DFT results

Cl3 K1 Mn1 [Imma, no. 74] by r2SCAN+rVV10 => energy of formation -1.95 eV per atom [expt.: Cl3 K1 Mn1 (phase not stated): formation enthalpy = -223.4 kcal/mol, or -1.938 eV/atom (298 K, solution calorimetry)]
Fe1 Na1 O6 Sn2 [Pm, no. 6] by r2SCAN+U => density 5.58 g/cm³, energy above competing phases 55 meV/atom
NaLi2AsO4 [Pmn21] by DFT-r2SCAN => net moment 0.00 μB per atom
Eu1 Fe4 P4 Sr1 [P4/mmm, no. 123] by DFT-r2SCAN => shear modulus 46 GPa, Young's modulus 110 GPa
Hg2RhTaO6 [R-3] by DFT-r2SCAN => energy of formation -1.41 eV per atom
Zr2BS MAX phase, spin polarization neglected by DFT-r2SCAN => bulk modulus 148 GPa
double perovskite Ba2NiWO6 by DFT-r2SCAN => density 7.75 g/cm³, energy above competing phases -30 meV/atom, cohesive energy 6.00 eV/atom
Au2 Lu5 Te2 [Cmce, no. 64] by r2SCAN+rVV10 => density 11.23 g/cm³, energy above competing phases -38 meV/atom, cohesive energy 5.03 eV/atom, states at Fermi level 0.76 per eV per atom
Fe1 Li2 O3 [Fdd2, no. 43] by r2SCAN+U => energy above competing phases 2 meV/atom
H1 In1 Lu2 [I-4m2, no. 119] by DFT-PBE => net moment 0.00 μB per atom
Cu2 Mg1 O4 Ti1 [C2/m, no. 12] by DFT-r2SCAN => bulk modulus 144 GPa
H2 O5 Si2 [Cmc21, no. 36] by DD-r2SCANH => calculated band gap 10.50 eV
Br1 I3 Zr2 [P21/m, no. 11] by DFT-HSE06 => calculated least direct gap 0.64 eV
B1 Se3 Tl1 [Cc, no. 9] by DFT-PBE => density 5.70 g/cm³, energy above competing phases 9 meV/atom, cohesive energy 3.46 eV/atom
C1 Mn3 N1 [C2/m, no. 12] by DFT-r2SCAN => volume 10.3 Å³ per atom
YbCoH3 [Pm-3m] by DFT-r2SCAN => density 9.05 g/cm³, cohesive energy 3.28 eV/atom